First-principles data

CrRbSe2 in R-3m, no. 166, 90-degree spiral spin configuration
functional: LDA
theoretical band-gap energy: 0.82 eV

Al2Cu3Ti3Ni2 in Pm, no. 6
functional: MACE-MPA-0 (machine-learned potential)
remark: without LO-TO splitting
highest Γ-point phonon frequency: 348 1/cm